Calculated properties

Q: What does BEEF-vdW on rescaled rev-vdW-DF2 geometries give for H at a subsurface interstitial site of Si-terminated ZrSi2(021) (axes c < a < b, 1.6 H atoms/nm², most stable site up to 2.58 Å deep) (remark: the same calculation in rev-vdW-DF2 missed its lab check on pure metals)?
A: The absorption energy (H taken from gaseous ½ H2, negative if exothermic) is 0.54 eV and the energy relative to H on the surface is 0.94 eV.

Q: What does PBEsol on HSE06 geometries give for La on Zr's site next to La on Zr's site in ZrSiO4 (I41/amd) (charge +2, spin 2, about C2 symmetry, nucleus: Zr with 8 O at 2.05 to 2.30 Å, 2.11 Å from the atom with the most spin, mean of 2 alike) (remark: the defect's images may have set the spin's place)?
A: The quadrupole coupling eQVzz/h of ⁹¹Zr is 22.8 MHz and the net spin on the atom (in its Voronoi cell) is -0.012 electrons.

Task: estimate the PBE0-D3(BJ)//ωB97X-D3(BJ) result for the reactant complex of the gas-phase abstraction Rh(Me-amd)(CO)2 + F → Rh(CH3NC(CH2)NCH3)(CO)2 + HF (doublet; Me-amd: N,N'-dimethylacetamidinate) (remark: not checked against measurements).
Answer: enthalpy at 298 K relative to the separated reactants -210.2 kJ/mol

Q: What does r2SCAN + harmonic transition-state theory give for interstitial P diffusion in W (Pm-3n) (under 1 bar each of PH3 and H2, as if the solution stayed dilute and no compound formed) (remark: not checked against measurements)?
A: The log10 of the permeability in atoms/(m s) (100 °C) is -35.9, the log10 of the permeability in atoms/(m s) (400 °C) is -9.6 and the log10 of the permeability in atoms/(m s) (800 °C) is 2.7.

Task: estimate the r2SCAN+rVV10 result for the reaction N (adatom) + Sb (top layer) → N (top layer) + Sb (adatom) (incorporation of an adatom) on adsorbate-free Sb-terminated Si(001) surface with 2×1 periodicity (2.36 nm² cell) (remark: not checked against measurements; includes a rearrangement of the surface).
Answer: incorporation energy (negative if favourable) -2.23 eV

Q: What does TASK on r2SCAN geometries give for cubic SrTiO3 (Pm-3m) with F on 4.17% of the O sites (2.1×10²¹ cm⁻³) (periodic array of neutral dopants, at the undoped r2SCAN lattice, no spin-orbit coupling) (remark: not checked against measurements; forms that distort the whole host were lower)?
A: The Fermi level above the conduction band edge (undoped host with as many electrons in rigid bands) is 0.203 eV and the density of states at the Fermi level (undoped host with as many electrons in rigid bands) is 1.7e+22 per eV per cm³.

Q: What does DD-PBE0 on HSE06 geometries give for a Mn-on-Si substitution in sinoite (Si2N2O) (charge 0, spin 3/2, about C1 symmetry, nucleus: O with 1 Si at 1.62 Å and 1 Mn at 1.77 Å, 1.77 Å from the atom with the most spin)?
A: The isotropic ¹⁷O hyperfine coupling a is -6.73 MHz, the axial ¹⁷O hyperfine coupling b (A∥ = a + 2b) is -4.56 MHz, the quadrupole coupling eQVzz/h of ¹⁷O is -3.71 MHz and the net spin on the atom (in its Voronoi cell) is 0.080 electrons.

Task: estimate the r2SCAN with a full core hole result for an O atom (neighbours Ga at 1.89 Å (which has 4 O), Ga at 1.90 Å (5 O), Zn at 2.01 Å (4 O), Zn at 2.45 Å (5 O)) in amorphous Ga-Zn-O with Ga:Zn = 1:2 (defect-free, quenched sample 1, 1 eV broadening, energy scale calibrated to ZnO's measured peak) (remark: such values missed their lab check; a learned potential made the glass).
Answer: onset of the O K-edge absorption (where the cross-section reaches 0.25 Mb) 532.45 eV, centroid of the O K-edge absorption (over 528 to 548 eV) 538.71 eV, peak energy of the O K-edge absorption (1st of 4 peaks) 534.3 eV, peak energy of the O K-edge absorption (2nd of 4 peaks) 538.4 eV, peak energy of the O K-edge absorption (3rd of 4 peaks) 540.8 eV and peak energy of the O K-edge absorption (4th of 4 peaks) 545.3 eV

Q: What does DFT-HSE06 give for the complex formed by a C-on-O substitution and a La-on-Zr substitution in m-ZrO2 (charge 0, spin 1/2, on the O site with 4 Zr at a mean 2.21 Å, about C1 symmetry, nucleus: C with 1 O at 1.39 Å, 3 Zr at 2.15 to 2.54 Å and 1 La at 2.57 Å, part of the defect and with the most spin)?
A: The principal ¹³C hyperfine value (smallest in size) is -14.9 MHz, the principal ¹³C hyperfine value (middle in size) is -19.7 MHz, the principal ¹³C hyperfine value (largest in size) is 144 MHz and the core-polarization part of the isotropic ¹³C hyperfine coupling is -61.1 MHz.

Q: What does RPBE ΔSCF on r2SCAN+rVV10 geometries give for a surface Cu atom (bonded to 9 Cu, and to C of the adsorbate; 0.1 Å above the adsorbate-free surface's top heavy atom) beside intact adsorbed (1,3-cyclohexadiene)(methylcyclopentadienyl)iridium on bare Cu(111) (coverage 0.67 per nm²) (remark: its lab check passed, but had no case like this; partly dissociated, with a bond stretched by over 18%)?
A: The core-level Cu 2p3/2 binding energy (from the Fermi level, calibrated to one measured line) is 932.68 eV and the core-level Cu 2p3/2 binding-energy shift (relative to the substrate's own line) is -0.13 eV.

Task: estimate the DFT-r2SCAN result for diffusion of P-site As via P vacancies in zincblende GaP (path: the lowest for long-range travel, charge -1) (remark: a rival form or path lies close; not checked against measurements).
Answer: migration volume (positive if pressure raises the barrier) 7.9 Å³, slope of the migration barrier with tensile biaxial strain in the (001) plane (minimum over orientations) -153 meV/%, slope of the migration barrier with tensile biaxial strain in the (001) plane (maximum over orientations) 117 meV/%, slope of the migration barrier with tensile strain under uniaxial stress along [110] (minimum over orientations) -119 meV/% and slope of the migration barrier with tensile strain under uniaxial stress along [110] (maximum over orientations) 113 meV/%

Task: estimate the RPBE on r2SCAN geometries result for vacancy-mediated migration of Mg in Al3 Ru2 (I4/mmm) (on Ru's site, paired with a vacancy of Ru) (remark: the same calculation in r2SCAN missed its lab check; an upper bound).
Answer: activation energy of diffusion at a fixed vacancy concentration 2.60 eV

Q: What does rev-vdW-DF2 give for outward migration of nitrogen at the Al/Ru-terminated (110) surface of RuAl (the most weakly bound atom of an adsorbed layer of 5.3 N atoms/nm² (4 per cell), with the others left on the surface, from its most stable site 2.15 to 4.3 Å deep to that up to 2.15 Å deep) (remark: not checked against measurements)?
A: The overall barrier (without zero-point energy) is 1.92 eV, the zero-point correction to the barrier is -0.04 eV and the rate prefactor (300 °C) is 9.8e+12 s⁻¹.

Task: estimate the DD-PBE0 on HSE06 geometries result for the complex formed by a Be-on-Ga substitution and a Ga vacancy in hexagonal GaN (charge -1, spin 3/2, about C1 symmetry, nucleus: Ga with 4 N at 1.92 to 1.95 Å, 5.23 Å from the atom with the most spin).
Answer: quadrupole coupling eQVzz/h of ⁶⁹Ga 9.60 MHz and net spin on the atom (in its Voronoi cell) -0.005 electrons

Task: estimate the transition-state theory on rev-vdW-DF2//r2SCAN+rVV10 result for the reaction O-Sn(iPr)(NMe2)2* + H2O → O-Sn(iPr)(NMe2)(OH)* + HNMe2 (co-reactant's ligand exchange; following O-H* + Sn(iPr)(NMe2)3 → O-Sn(iPr)(NMe2)2* + HNMe2; the grafted Sn is bonded to one O and two OH of the surface) on β-phase Ga2O3(010) surface after hydroxylation, with areal densities of 5.8 nm⁻² for terminal OH and 5.8 nm⁻² for bridging OH (1.37 nm² cell) (remark: r2SCAN+rVV10 missed its lab check on barriers; a barrierless path may exist; a higher saddle may lie on the way; the barrier may be largely the molecule's release from another site; the products lie above the transition state; the reference surface relaxed to a lower form).
Answer: log10 of the rate constant of crossing the barrier in s⁻¹ (from the adsorbed state, 300 °C) 7.6 and log10 of the rate constant of crossing the barrier in s⁻¹ (from the adsorbed state, 400 °C) 8.3

Task: estimate the rev-vdW-DF2 result for Al-terminated γ-TiAl(110) with subsurface interstitial Cl (indices of the four-atom cell, 1.5 Cl atoms/nm², most stable site 2.15 to 5 Å deep) (remark: metastable, as a structure with a displaced host atom lies lower).
Answer: vibrational frequency of Cl in the fixed host (lowest of three modes) 333 cm⁻¹, vibrational frequency of Cl in the fixed host (middle of three modes) 338 cm⁻¹ and vibrational frequency of Cl in the fixed host (highest of three modes) 372 cm⁻¹

Q: What does rev-vdW-DF2 give for an ordered monolayer of the alcohol C18H38O (R-OH → RO* + ½ H2, R = octadecyl) on bare TiN(100) (4.48 molecules per nm², 2 per cell) (remark: this kind of calculation missed its lab check)?
A: The monolayer thickness (from the uncoated surface's top atom to the molecules', not counting H) is 20.0 Å.

Q: What does DFT-r2SCAN give for (111) cleavage through a layer of interstitial H in Ir (Fm-3m) (7.82 H per nm² or 1 per 2 primitive cells of the plane, neutral cell, cut between atomic planes 2.22 Å apart) (remark: not checked against measurements)?
A: The relaxed work of separation (both faces together) is 3.02 J/m².

Q: What does r2SCAN+rVV10 give for a gain peak (mostly the symmetric N-H stretch of weakly hydrogen-bonded NH2 bonded to Si) in the infrared difference spectrum (after less before, reacting groups only, field normal to the surface, 20 cm-1 line width) of the step N-H* + HfI4 → N-HfI3* + HI on β-Si3N4(0001) covered with NH2 (6.0 nm⁻²) and NH (6.0 nm⁻²) (1.5 nm² cell) (remark: not checked against measurements; the product may have lower forms)?
A: The infrared intensity gained (per cell, as that of one line of the same height) is 27 km/mol.

Task: estimate the PW6B95-D3(BJ)//ωB97X-D3(BJ) result for the reactant complex of the gas-phase protolysis WH2Cp2 + CH3CH2OH → WH2(CH3CH2O)Cp + CpH (singlet) (remark: not checked against measurements).
Answer: enthalpy at 298 K relative to the separated reactants -29.3 kJ/mol

Q: What does PBEsol on rescaled r2SCAN geometries give for Cl trapped at a vacancy of C in V2AlC (P63/mmc) (Cl next to 6 V, including the vacancy's formation, Cl taken from HCl with release of H2, removed C referred to the pure element) (remark: not checked against measurements)?
A: The solution energy (without zero-point energy) is 4.27 eV and the solution energy (with zero-point energy from r2SCAN) is 4.30 eV.

Q: What does HSE06 on r2SCAN geometries give for sulfur replacing phosphorus at the indium core of the Lomer edge dislocation in In1 P1 (F-43m) (Burgers vector 1/2⟨110⟩, line along ⟨110⟩, glide plane (001), core structure: 5/7 ring, one defect per 16.7 Å of line) (remark: the same calculation in r2SCAN missed its lab check in Si; includes the potential of a charged line, which depends on the cell; the crystal between the cell's cores is strongly sheared)?
A: The binding energy to the dislocation (positive if they attract, Fermi level 0.59 eV above the valence band) is 0.88 eV and the binding energy to the dislocation (positive if they attract, Fermi level 0.91 eV above the valence band) is 0.88 eV.

Q: What does r2SCAN on HSE06 geometries give for a Mn-on-Y substitution in C-type Y2O3 (charge +1, spin 3/2, on the Y site with 6 O at a mean 2.28 Å, about S6 symmetry, nucleus: O with 1 Mn at 2.00 Å and 3 Y at 2.34 to 2.36 Å, 2.0 Å from the atom with the most spin, mean of 6 alike) (remark: in a test radical the isotropic part was over 25% off the all-electron value)?
A: The isotropic ¹⁷O hyperfine coupling a is -0.67 MHz and the axial ¹⁷O hyperfine coupling b (A∥ = a + 2b) is 3.47 MHz.

Q: What does ωB97M-V//ωB97X-D3(BJ) give for the homogeneous gas reaction in which Mo(CH2CHCHCH2)2 oxidatively adds H2O to afford MoH(CH2CHCHCH2)2(OH) (remark: this method missed its lab check on activation energies)?
A: The activation enthalpy at 298 K (from separated reactants, triplet path) is 105.5 kJ/mol.

Q: What does PBEsol + Kubo-Greenwood give for randomly distributed substitutional Ru on Ni sites in Ni1 Si1 (Pnma) (6.2 per 100 lattice sites, or 12% of the Ni sites, atoms at rest, averaged over directions) (remark: a cell changed shape, which a film might not allow)?
A: The residual resistivity is 84.2 μΩ cm and the residual resistivity per defect concentration is 13 μΩ cm per % of sites.

Q: What does rev-vdW-DF2 give for the surface reaction Mo(CH2CHCH2)4(ads) + O(ads) → Mo(CH2CHCH2)3(CH2CHCH)(ads) + OH(ads) on Mo(110) bearing 9.1 preadsorbed O per nm² (1.75 nm² cell)?
A: The C-H distance in the transition state (breaking bond) is 1.72 Å, the H-O distance in the transition state (forming bond) is 1.08 Å, the magnitude of the transition state's imaginary frequency (rigid slab) is 167 cm-1, the net Bader charge on the adsorbate in the transition state is -1.69 e and the zero-point correction to the forward barrier is -0.25 eV.

Q: What does r2SCAN+rVV10 give for the clean Rh(111) surface after uptake of 16.1 S atoms/nm² (0.75 nm² cell) (remark: a rebuilt layer, which a real surface needn't reach; r2SCAN+rVV10's magnetism here may be an artefact)?
A: The mean Bader charge before the modification (lifted surface Rh bonded to 3 S of the added atoms) is -0.05 e, the mean Bader charge after the modification (lifted surface Rh bonded to 3 S of the added atoms) is 0.30 e, the mean length of the intact back bonds to Rh before the modification (lifted surface Rh bonded to 3 S of the added atoms) is 2.678 Å and the mean length of the intact back bonds to Rh after the modification (lifted surface Rh bonded to 3 S of the added atoms) is 2.879 Å.

Q: What does ωB97M-V//r2SCAN+rVV10 give for the reaction O-H* + (O)2AlMe* → (O)3Al* + CH4 (later ligand exchange; following O-H* + AlMe3 → O-AlMe2* + CH4 and then O-H* + O-AlMe2* → (O)2AlMe* + CH4; the grafted Al is bonded to two O and one OH of the surface) on hydroxylated α-Al2O3(0001) surface (15.3 bridging OH nm⁻²) (1.37 nm² cell) (remark: r2SCAN+rVV10 missed its lab check on barriers)?
A: The activation barrier is 1.23 eV and the reverse barrier (from the adsorbed products) is 1.28 eV.

Q: What does DFT-r2SCAN give for an O atom (bonded to 3 In and 1 Zn; 3.81 Å from the defect) at two interstitial H from a split H2 (charge 0; as one H on metal and a hydroxyl; the metals nearest to either H are Zn at 1.6 Å, Zn at 1.7 Å, In at 2.6 Å, Zn at 2.6 Å and In at 2.6 Å) in amorphous In-Zn-O with In:Zn = 2:1 (remark: not checked against measurements; a learned potential made the glass; with the core hole its sign may differ)?
A: The initial-state O 1s binding-energy shift (relative to its element's mean in the defect-free film) is 0.46 eV and the initial-state O 1s binding-energy shift (relative to the same atom without the defect) is -0.03 eV.

Task: estimate the HSE06 + one-dimensional multiphonon theory result for the complex formed by a Na-on-Zn substitution and an O vacancy in B4 ZnO (net spin 1 μB at charge 0 and 0 μB at charge -1) (remark: one charge is never the lowest (negative U); such values missed their lab check badly, and real capture can be far faster).
Answer: direct multiphonon capture cross-section at 300 K (electron capture at charge 0) 2.4e-14 cm², direct multiphonon capture cross-section at 150 K (electron capture at charge 0) 8.9e-15 cm², direct multiphonon capture cross-section at 450 K (electron capture at charge 0) 3.3e-14 cm², direct multiphonon capture coefficient at 300 K (electron capture at charge 0) 5.6e-07 cm³/s and activation energy of the capture cross-section near 300 K (electron capture at charge 0) 0.03 eV

Task: estimate the r2SCAN molecular dynamics result for the recoil ejection of HfF from the surface of rearranged form of bare monoclinic HfO2(001), then modified (O replaced by 2 F: 5.7 per nm²) (kick along the outward normal to the group HfF as a whole, which has 3 Hf-O and 3 Hf-F bonds to the surface and whose Hf lies 1.69 Å below the highest atom, 1.06 nm² cell at 0 K, one trajectory after a recoil of 12.41 eV, the departing fragment being the kicked atoms with any ligands that hung on them, less any that have broken away) (remark: may be off, as the trajectory didn't conserve energy well).
Answer: magnetic moment within the departing fragment's atomic spheres (at 183.32 fs) 0.00 μB, magnetic moment within the departing fragment's atomic spheres (at 240.32 fs) 0.00 μB and magnetic moment within the departing fragment's atomic spheres (at 306.18 fs) 0.00 μB

Task: estimate the RPBE on r2SCAN+rVV10 geometries result for an orthorhombic (Pca2_1) Hf0.5Zr0.5O2(001) ferroelectric capacitor with O-terminated IrO2(100) electrodes at zero bias (8 cation planes thick, ordered alloy, rutile IrO2 strained to fit the film, abrupt single-domain model, polarization counted from cubic fluorite, with 1/2 O added and 1/2 H added for each outermost cation at its top interface, polarized away from the top interface) (remark: not checked against measurements).
Answer: out-of-plane electric field in the film (negative if it opposes the polarization) -11.4 MV/cm